DFT results

Crystal & Symmetry & System & Method & Remark & Result \\
\hline
tetragonal ordered Rb$_{0.5}$Cs$_{0.5}$MgF$_3$ & No. 123 & - & r2SCAN & doubtful & hole mass (harmonic mean over directions) 2.135 m_e \\
orthorhombic Sn$_2$AsF & No. 31 & - & PBEsol & doubtful: the gap is so narrow that the bands may be inverted & hole mass (harmonic mean over directions) 0.427 m_e \\
HfSi5N8 & F-43m & - & PBEsol & - & hole mass (harmonic mean over directions) 1.354 m_e \\
orthorhombic zirconium tin oxide Zr$_2$Sn$_3$O$_{10}$ & No. 65 & - & r2SCAN & - & hole mass (harmonic mean over directions) 1.757 m_e \\
rhombohedral ordered PbHf$_{0.5}$Zr$_{0.5}$O$_3$ & No. 160 & (11$\bar{2}$0)-plane biaxial strain: +2.4% & vdW-DF-cx & doubtful & hole mass (harmonic mean over directions) 1.786 m_e \\
fluorite-type SnO$_2$ & - & using the ZrO$_2$ cell parameters & AM05 & doubtful: the gap is so narrow that the bands may be inverted & hole mass (harmonic mean over directions) 1.024 m_e \\
RbCaHfNbO6 & F-43m & on the lattice of KCaHfNbO6 & PBEsol & doubtful & hole mass (harmonic mean over directions) 1.335 m_e \\
orthorhombic B$_2$NP & No. 25 & - & GFN1-xTB (tight binding) & doubtful & hole mass (harmonic mean over directions) 0.499 m_e \\
La4Y2O9 & R3 & +1% biaxial strain in the (0001) plane & PBE & doubtful & hole mass (harmonic mean over directions) 2.871 m_e \\
monoclinic GeSiN$_2$O & No. 8 & (100)-plane biaxial strain: -0.75% & LDA & - & hole mass (harmonic mean over directions) 1.785 m_e \\
RbSn2As3O12 & R-3 & on the lattice of RbSn2P3O12 & r2SCAN & - & hole mass (harmonic mean over directions) 2.603 m_e \\
rhombohedral ordered MgSn$_{0.5}$Ge$_{0.5}$O$_3$ & No. 146 & - & PBE & - & hole mass (harmonic mean over directions) 2.078 m_e \\
tetragonal lithium gallium oxide LiGaO$_2$ & No. 141 & - & PBEsol & - & hole mass (harmonic mean over directions) 1.398 m_e \\
delafossite CuTaN$_2$ & - & (10$\bar{1}$0)-plane biaxial strain: +0.8% & RPBE+U & - & hole mass (harmonic mean over directions) 0.330 m_e \\
rhombohedral lanthanum bismuth aluminum oxide LaBiAl$_2$O$_6$ & No. 155 & - & r2SCAN & - & hole mass (harmonic mean over directions) 1.872 m_e \\
Au2BiSbS4 & Cc & +1% uniaxial strain along [001] & PBE & - & hole mass (harmonic mean over directions) 0.671 m_e; energy relative to the unstrained cell 0.024 meV/atom; uniaxial stress, positive in tension 0.027 GPa \\